DFT results

Formula & System & Theory & Remark & Pt 4f core-level shift relative to the same atom in the defect-free structure [eV] \\
\hline
Pt(111)/m-HfO$_{2}$(010)/Pt(111) MIM stack & Pt atom (bonded to 1 H at 1.58 Å and 9 Pt at 2.68 to 3.08 Å; bonded to the added H; in the electrode's outer plane) at H on O's site (1.7 Å into the monoclinic HfO2(010) from the electrode's outer plane) in a stack & LAK ΔSCF on r2SCAN geometries & atoms' shifts narrowly missed their lab check; one small model of the interface & 0.44 \\